Simulation summary

compound & space group & functional & result \\
\hline
SrInGaF6 & P312, #149 & r2SCAN & formation energy -3.03 eV per atom \\
BiCuS2 & Pnma, #62 & r2SCAN+SOC & valence spin splitting 0.00 meV; valence spin splitting coefficient α 0.00 eV Å; conduction spin splitting 0.00 meV; conduction spin splitting coefficient α 0.00 eV Å \\
Y3IrAu2Zn3 & P-62m, #189 & r2SCAN & width of hyperbolic range 0.00 eV; mean interband ε2 from 800 to 2500 nm 42 \\
La2Pd4Au2Ge & I4/mmm, #139 & r2SCAN & reflectance (450 nm) 45 %; reflectance (550 nm) 47 %; reflectance (633 nm) 58 %; reflectance (650 nm) 59 % \\
C16H18FN & C2 & r2SCAN+rVV10 & hole mass (along b) 1.0 m_e; hole mass (along a) 42 m_e \\
ordered SrIn0.5Al1.5 & Cm, #8 & r2SCAN & states at the Fermi level per eV per atom of its element (Sr 4d) 0.19; states at the Fermi level per eV per atom of its element (In 5s) 0.032; states at the Fermi level per eV per atom of its element (In 5p) 0.13; states at the Fermi level per eV per atom of its element (Al 3p) 0.15 \\
YIr2Ga2 & I4/mmm & r2SCAN & states at Fermi level with spin-orbit coupling 0.60 per eV per atom \\
CaEuNBr & R3m, #160 & r2SCAN & mean electron effective mass 0.76 electron masses \\